## Si: the Si(001) surface with 1 F, 1 Si and 1 H added, structure 3e5430
r2SCAN meta-GGA results
E_rel (start = 0): -1.49 eV

## HfO2: monoclinic HfO2 with 1 Ag, 1 F and 1 H added, in charge state +2, structure c6c303
PBEsol results
E_rel (start = 0): -1.22 eV